First-principles data

At the r2SCAN level, the (011) surface plane of Zn<sub>4</sub>Ti<sub>3</sub>Mg (space group Pmmm, #47) (TiZn-terminated, with TiZn and TiZn beneath) shows a work function of 3.92 eV.
At the r2SCAN level, the (001) surface plane of Rh<sub>2</sub>Nb (space group Cmmm, #65) (terminated by 3 Rh, with Nb<sub>2</sub>Rh beneath) shows a work function of 4.45 eV.
At the r2SCAN level, the (001) surface plane of Sc<sub>4</sub>GeTe<sub>3</sub> (space group I4/mmm, #139) (Sc<sub>2</sub>GeTe-terminated, with Sc beneath) shows a work function of 3.58 eV.
According to r2SCAN+rVV10, the (101) surface plane of In<sub>2</sub>GeTe (space group I-42d, #122) (terminated by half a layer of Te, with In beneath) has a work function of 5.05 eV.
According to r2SCAN, the (103) surface of MoP (space group I41md) (ending in P over MoP) has a work function of 5.03 eV.
At the r2SCAN level, the (10-12) surface of ScCrC2 (space group P63/mmc) (ending in C over Cr) shows a work function of 3.58 eV.
At the r2SCAN level, the (001) surface plane of Ga<sub>3</sub>MgSr (space group I-4m2, #119) (terminated by half a layer of Sr, with Ga beneath) shows a work function of 2.56 eV.
According to r2SCAN, the (103) surface plane of ZnAg<sub>2</sub> (space group I4/mmm, #139) (ZnAg2-terminated, with ZnAg2 beneath) has a work function of 4.56 eV.
According to r2SCAN, the (10-11) surface of EuCuO2 (space group R-3m) (ending in half a plane of O over Cu) has a work function of 5.41 eV.
According to r2SCAN, the (010) surface plane of orthorhombic IrV (terminated by half a layer of V, with Ir beneath) has a work function of 4.03 eV.
According to r2SCAN+rVV10, the (01-12) surface plane of Cr<sub>3</sub>GaZn<sub>2</sub>Te<sub>8</sub> (space group R-3m, #166) (terminated by half a layer of Cr<sub>2</sub>Te<sub>4</sub>, with Zn beneath) has a work function of 5.00 eV.
According to r2SCAN, the (100) surface of Mg5Al7O16 (space group P2/m) (ending in Mg2Al2O4 over 2 O and MgAl) has a work function of 5.63 eV.
According to r2SCAN, the (100) surface of Sc5Ag4In (space group P4/mmm) (ending in 5 Sc over Ag4In) has a work function of 3.36 eV.
At the r2SCAN level, the (100) surface plane of In<sub>5</sub>AgLa (space group P4/mmm, #123) (LaAgIn<sub>2</sub>-terminated, with 3 In beneath) shows a work function of 3.55 eV.
According to r2SCAN, the (110) surface plane of TiCo<sub>2</sub>Ge (space group Fm-3m, #225) (TiCo2Ge-terminated, with TiCo2Ge beneath) has a work function of 4.38 eV.
According to r2SCAN+rVV10, the (310) surface of Sc5Te4 (space group I4/m) (ending in Te over Sc, Te and Sc) has a work function of 3.19 eV.
At the r2SCAN level, the (110) surface plane of L12 Ni<sub>3</sub>Fe (space group Pm-3m, #221) (terminated by half a layer of Ni, with FeNi beneath) shows a work function of 4.32 eV.
According to r2SCAN+rVV10, the (10-14) surface plane of EuCsS<sub>2</sub> (space group R-3m, #166) (S-terminated, with CsEu beneath) has a work function of 4.33 eV.
According to r2SCAN, the (101) surface plane of double perovskite OsCoSr<sub>2</sub>O<sub>6</sub> (space group I4/m, #87) (O-terminated, with SrO, O and Os beneath) has a work function of 3.80 eV.
At the r2SCAN level, the (101) surface of BaNi2P4 (space group I4/mmm) (ending in Ba over NiP) shows a work function of 1.53 eV.
At the r2SCAN level, the (001) surface plane of Ga<sub>2</sub>Mn<sub>6</sub>C (space group P4/mmm, #123) (MnGa-terminated, with 2 Mn beneath) shows a work function of 4.08 eV.
According to r2SCAN, the (001) surface plane of CoMg<sub>4</sub>La (space group Pmma, #51) (Co-terminated, with 2 Mg beneath) has a work function of 3.57 eV.
At the r2SCAN level, the (100) surface plane of AuPd<sub>5</sub>Ge (space group P4/mmm, #123) (Pd<sub>3</sub>Ge-terminated, with Pd<sub>2</sub>Au beneath) shows a work function of 4.93 eV.
At the r2SCAN level, the (100) surface plane of ordered TiGe<sub>0.75</sub>Si<sub>0.25</sub> (space group P2<sub>1</sub>/m, #11) (terminated by 2 Ti, with 2 Ge beneath) shows a work function of 4.03 eV.